Computed values

[r2SCAN] Zr6IrGa2 (space group P-62m, #189): shear modulus G = 54.0 GPa, modulus of elasticity = 140 GPa, Poisson's coefficient ν = 0.30, density = 7.91 g cm⁻³, incompressibility K = 116 GPa, universal anisotropy factor AU = 0.06
[r²SCAN+rVV10] KCaBeBr5 (space group C2/c): hole effective mass mh* at 8° from the (100) normal = 2.1 m_e, hole mass 8° off the c-axis = 6.0 m_e, hole effective mass along b = 7.6 m_e
[r2SCAN] K3Zn4F12 (space group Im-3m, #229): colour parameter L* = 6, a* = 11, CIELAB yellow-blue coordinate b* = -8, C*ab = 14
[r²SCAN+rVV10] BaSrCdAsP (space group Cmc2_1, #36): density of states effective mass for electrons = 0.21 m_e, effective density of states for electrons at T = 300 K = 2.4e+18 per cm³, splitting between the lowest and second-lowest conduction bands = 0.42 eV, mh* = 0.46 m_e, DOS effective mass m*_DOS (holes) = 0.55 m_e, Nv at 300 K = 1e+19 per cm³
[r²SCAN+rVV10] Sr2RhSb2 (space group C2/m, #12): Im ε_inter at ħω = 0.5 eV = 33, Im ε_inter at ħω = 0.75 eV = 24, Im ε_inter at ħω = 1 eV = 18, Im ε_inter at ħω = 1.25 eV = 11, Im ε_inter at ħω = 1.5 eV = 9.4, Im ε_inter at ħω = 2 eV = 9.1
[r²SCAN+U+rVV10] Ag2MnBr6 (space group Pnnm, #58): Ag local moment = -0.27 μB, Mn local moment = 4.41 μB
[r2SCAN] RbBeInF4 (space group P2_1/m, #11): heat of formation = -2.92 eV/atom
[r2SCAN] Sr4AuIn3 (space group P4/mmm, #123): real part of the dielectric function at 633 nm = -7.7, imaginary part of the dielectric function at 633 nm = 9.8